Simulation summary

Formula & Method & Remark & Energy of substitutional Zr relative to the lowest-energy Zr configuration there [eV] & ΔE(Zr_Ru–V_Ru) vs. the lowest-energy Zr configuration there [eV] \\
\hline
Zr diffusion in bulk hcp Ru & r2SCAN meta-GGA & this method missed its lab check & 0.00 & 2.40 \\